Computed values

formula & space group & case & functional & remark & result \\
\hline
low-density amorphous structure of InGaZnO$_{4}$ at 4.75 grams per cubic centimetre & - & Ga atom (bonded to 4 O at 1.81 to 1.90 Å), undefected host, quenched structure no. 7 & r2SCAN & such values missed their lab check; a learned potential made the glass & C_Q(⁷¹Ga) 26.7 MHz; EFG asymmetry parameter η 0.40 \\
m-phase HfO$_{2}$ (P21/c) containing lanthanum at 6.25% and tantalum at 6.25% of all cations & - & ε$_{xx}$ = ε$_{yy}$ = +2% referred to the polar phase's (001) plane, this phase's own lowest-energy orientation, one SQS realization, Hf$_{28}$La$_{2}$Ta$_{2}$O$_{64}$ & r2SCAN+rVV10 & - & ECN of La 6.6; average bond distance of La to its bonded neighbors 2.349 Å; ECN of Hf 6.6; average bond distance of Hf to its bonded neighbors 2.125 Å; ECN of Ta 6.3; average bond distance of Ta to its bonded neighbors 2.035 Å \\
adsorbate-free Si(001)-(2x1) & - & band of the symmetric Si-H stretch of SiH3 bonded to Ge (one mode per cell) at the reacting site after the step SiH4(g) → SiH3* + H* (at neighbouring atoms of two dimers in one row (bare Si and bare Ge)), in-plane cell area of 2.4 nm² & r2SCAN+rVV10 & the product may have lower forms & harmonic vibrational frequency 2207 cm^-1; fundamental frequency in the Morse oscillator model 2130 cm^-1; harmonic frequency of the deuterated isotopologue (D replacing H) 1569 cm^-1 \\
amorphous HfO2 with 6.7 OH per nm² & - & reaction C11H19O2* + H* → Hthd at a full inhibitor layer of 2,2,6,6-tetramethyl-3,5-heptanedione (enol) (bound by Hthd + OH* → C11H19O2* + H2O; 1.7 per nm²), 1.19 nm² cell & r2SCAN+rVV10 & one patch of a glass that a learned potential made & Bader charge of the reacting Hf atom at the transition state 2.71 e; Bader charge of the reacting H atom at the transition state 0.67 e \\
alpha-quartz silicon dioxide & P3$_{2}$21 & C$_{\mathrm{Si}}$–P$_{\mathrm{Si}}$ pair, charge +1, C1 symmetry, local vibrational mode: the 4th highest of 4, in a phonon gap & r2SCAN & - & fraction of the mode's kinetic energy on an O atom 1.57 Å from the defect's P (larger fraction of 2 such atoms) 0.43; mode kinetic energy fraction on O at 1.57 Å from the defect P atom (lower value of 2 such neighbors) 0.20; mode kinetic energy fraction on the defect P 0.13 \\
the aqueous reaction CH3C(O)OOH + GeH2(SiH3)2 → CH3COOH + GeH2(SiH3)(OSiH3) & - & undissociated molecules at 1 mol/L in pure water, no explicit solvent & ωB97M-V/SMD//B3LYP-D4 & checked against only a few measurements & Gibbs free energy change for the reaction at 25 °C -421.8 kJ mol⁻¹; change in electronic energy on reaction -427.6 kJ mol⁻¹ \\
Cu$_{2}$O(100) with 5.6 bridging OH per 100 Å² (model for the native oxide on copper) & - & reaction O-H* + HfCl4 → O-HfCl3* + HCl at a full inhibitor layer of acetylacetone (enol) (bound by Hacac + OH* → C5H7O2* + H2O; 2.8 per nm²), less one molecule per cell,, at a gas pressure of 10 Pa, in a 1.43 nm² simulation cell & transition-state theory on rev-vdW-DF2//r2SCAN+rVV10 & not checked against measurements; with estimated vibrations & Arrhenius activation energy of the surface reaction starting from the adsorbed state at 250 °C 1.07 eV \\
the gas-phase dissociation SnH2(SiH3) → SnH2 + SiH3 & - & - & ωB97M-V//ωB97X-D3(BJ) & not checked against measurements & BDE at 0 K 1.75 eV \\
an extra Ru atom in phosphosilicate glass with one P to eight Si & - & charge +1, mean over cells & DD-PBE0 on r2SCAN geometries & not checked against measurements; the glass is a bond-switching model & effective migration barrier over 10 Å, measured from the lowest site 1.08 eV \\
12-formula-unit anatase TiO$_{2}$ cell containing 1 Be_Ti and 1 oxygen vacancy (V_O) & - & stress-free Cm structure, most stable atomic arrangement found & r2SCAN+rVV10 & not checked against measurements & normalized projection of the VBM onto O atoms 0.96; titanium character of the conduction-band-edge states 0.95; oxygen character of the conduction-band-edge states 0.05 \\
180° polarization domain wall with (100) as its wall plane in ferroelectric tetragonal BaTiO$_{3}$ & - & biaxially strained by -1.5% in the plane perpendicular to the polarization & HSE06 on r2SCAN+rVV10 geometries & not checked against measurements & computed band-gap energy (of a single domain, on the supercell's k-mesh) 3.41 eV; computed band-gap energy (with the walls, on the supercell's k-mesh) 3.39 eV; ΔE$_{VBM}$ relative to a single domain 0.00 eV; CBO relative to a single domain -0.01 eV \\
bare (110) face of molybdenum & - & reaction TaCl5 → TaCl4* + Cl* at a full inhibitor layer of butanethiol (bound by BuSH → C4H9S* + ½ H2; 5.9 per nm²), less one molecule per cell,, A = 1.54 nm² per cell & rev-vdW-DF2//r2SCAN+rVV10 & not checked against measurements & reaction energy from the separated reactants to the adsorbed products -0.25 eV \\
amorphous Al$_{2}$O$_{3}$ with 7.2 F atoms/nm² & - & Zr atom (bonded to 4 Cl, and to F and O of the surface) of intact adsorbed ZrCl4, coverage 0.90 × 10¹⁴ cm⁻² & r2SCAN on r2SCAN+rVV10 geometries & one small patch, and a learned potential made the glass; the surface is metastable, as it has a lower form; a bond of the surface opens & ground-state Bader charge of Zr 2.46 e; Bader charge on core-ionised Zr, counting the hole's positive charge 2.41 e; extra electrons in the adsorbate's Bader volumes with the core hole relative to the ground state (overestimate of charge transfer) 0.21 \\
hydrogenated amorphous silicon carbonitride (SiCN:H) with 39% H (modelled as Si36N22C28H54) & - & reaction Si-CH3 + H2S → Si-SH + CH4 of one molecule with one Si-CH3 bond, at one 1.86 Å bond picked as typical, with the attacked Si bonded to 2 N and 2 C, and the leaving C to 3 H and 1 Si at angles of 110°, 111° and 112° to the bond & r2SCAN on r2SCAN+rVV10 geometries & barely checked against measurements; the glass is a bond-switching model; probably about 0.2 eV too low, to judge by coupled cluster on molecules & saddle-point energy (isolated molecule + pristine glass taken as zero) 2.36 eV; energy barrier relative to the most stable pre-reaction complex at the bond 2.27 eV \\
aqueous Si-O scission with H$_{3}$PO$_{4}$ as the etching species (SiF$_{3}$-OGe(OH)$_{3}$ cluster for SiGe oxide) & - & 1 M etchant, 3 more waters treated explicitly, associative channel, distinct from the lowest-lying path found & ωB97M-V/SMD//B3LYP-D4 & this method missed its lab check & Δ‡G at 25 °C (greatest increase from the reactants or any preceding local minimum) 52.6 kJ mol⁻¹ \\
CsCl-type RhAl(110) with one adsorbed Si atom per cell & - & 100 Å² surface cell & PBEsol + Boltzmann transport & the same calculation in r2SCAN missed its lab check on pure metals; a wider cell would probably scatter more & diffusivity of surface scattering, 1 - p (0 if perfectly specular) 0.227; thickness-normalized surface resistivity contribution, Δρ·t per surface, thick film, current-direction average 6.29 μΩ cm nm; excess resistivity × film thickness per surface, thick-film limit, for current flow along [001] 6.11 μΩ cm nm; excess resistivity × film thickness per surface, thick-film limit, for current flow along [1$\bar{1}$0] 6.41 μΩ cm nm; non-specular (diffuse) scattering cross section per defect 12.5 Å²; Δ(ρt) relative to the clean surface, per defect per nm² 3.47 μΩ cm nm \\